DFT results

Within PBEsol ΔSCF on HSE06 geometries, an N atom (bonded to 1 Si at 1.78 Å, 1 Al at 1.99 Å and 2 Ga at 2.01 to 2.02 Å; bonded to the added Si; 1.3 Å into the Al0.25Ga0.75N from the interface at the metal face (0001) of Al0.25Ga0.75N) at a Ga dangling bond (backed by three N) with Si in place of the Ga (charge +1; spin moment 1 μB; 0.8 Å into the Al0.25Ga0.75N from the interface at the metal face (0001) of Al0.25Ga0.75N) in a stack of SiO₂/Al₀.₂₅Ga₀.₇₅N (polar faces) (remark: atoms' shifts narrowly missed their lab check; one small model of the interface) is found to have a N 1s core-level shift in the initial-state approximation, relative to the average for atoms inside the Al₀.₂₅Ga₀.₇₅N in the absence of the defect of 0.81 eV and a final-state contribution to the N 1s binding-energy shift relative to the mean line inside defect-free Al₀.₂₅Ga₀.₇₅N of 0.09 eV. Within r²SCAN ΔSCF on r²SCAN+rVV10 geometries, an N atom (bonded to H and 2 C) of intact adsorbed pyrrole on clean (100) surface of germanium with p(2×2) ordering of buckled dimers (coverage 0.78 per nm²) (remark: not checked against measurements) is found to have an initial-state part of the N 1s shift (relative to N bonded to H and 2 C in gaseous pyrrole) of 1.64 eV.